Calculated properties

When thermal ALD of Ni on Ni(111) from Ni(acac)2, then CH3CH2OH (doses: 10 Pa for 2 s then 100 Pa for 10 s, with 5 s purges, acac: acetylacetonate) is calculated with a mean-field microkinetic model on RPBE//rev-vdW-DF2 (worse than guessing on published processes) (remark: this model missed its lab check; the model has no sink for the precursor's carbon, so any that stays limits growth; no growth of Ni; that may be false, as this functional puts deposition too far uphill), the net growth per cycle (GPC) of Ni at 100 °C is 0.00 atoms/nm², the net growth per cycle (GPC) of Ni at 200 °C is 0.00 atoms/nm², the net growth per cycle (GPC) of Ni at 300 °C is 0.00 atoms/nm² and the net growth per cycle (GPC) of Ni at 400 °C is 0.00 atoms/nm². We ran a mean-field microkinetic model on optB88-vdW//rev-vdW-DF2 (worse than guessing on published processes) on thermal ALD of NiSi on Ni/Si-terminated NiSi(010) (axes b < a < c) from Ni(EtCp)2, then SiH3CH3 (doses: 10 Pa for 2 s then 100 Pa for 10 s, with 5 s purges) (remark: this model missed its lab check; growth from the precursor alone may be false; the model has no sink for the precursor's carbon, so any that stays limits growth; no growth of NiSi, with solid SiC favoured; that may be false, as this functional puts deposition too far uphill) and found that its net growth per cycle (GPC) of Ni at 300 °C is 0.00 atoms/nm² and its net growth per cycle (GPC) of Si at 300 °C is 0.00 atoms/nm².